We ran DD-r2SCAN + one-dimensional multiphonon theory with HSE06 coupling on O-site Te in α-aluminum(III) oxide (total spin moment of 0 μB in the 0 charge state and 1 μB in the -1 charge state) (remark: one charge is never the lowest (negative U); one vibration describes it poorly; from an extrapolated curve; such values missed their lab check badly, and real capture can be far faster) and found that its direct multiphonon capture cross-section at 300 K (electron capture at charge 0) is 2.3e-20 cm².

When Sn-site Ag in rutile tin(IV) oxide (total spin moment of 2 μB in the -1 charge state and 1 μB in the -2 charge state) is calculated with DD-r2SCAN + one-dimensional multiphonon theory with HSE06 coupling (remark: depends on where the coupling is taken; such values missed their lab check badly, and real capture can be far faster), the direct multiphonon capture cross-section at 300 K (electron capture at charge -1) is 1e-17 cm².

When O-site Se in β-gallium sesquioxide (No. 12) (3-fold Ga-coordinated O site, mean distance 1.91 Å, total magnetic moment 1 μB for q = +3 and 0 μB for q = +2) is calculated with r2SCAN + one-dimensional multiphonon theory with HSE06 coupling (remark: one charge is never the lowest (negative U); other routes probably dominate; depends on where the coupling is taken; such values missed their lab check badly, and real capture can be far faster), the direct multiphonon capture cross-section at 300 K (electron capture at charge +3) is 2.9e-21 cm².

When a complex of substitutional C and a Fe interstitial in diamond cubic elemental silicon (No. 227) (spin-polarized, total moment 3 μB at charge state +1 and 2 μB at charge state 0, not the lowest-energy structure but a metastable one at charge state +1) is calculated with DD-r2SCAN + one-dimensional multiphonon theory with HSE06 coupling (remark: the pair isn't bound at some charges; from an extrapolated curve; other routes probably dominate; such values missed their lab check badly, and real capture can be far faster), the direct multiphonon capture cross-section at 300 K (electron capture at charge +1) is 4.6e-22 cm².